compound	symmetry	functional	bulk modulus K [GPa]
ZrVAs	I4/mmm	r²SCAN	145
VAs₆O₁₂	R3̄	r²SCAN	21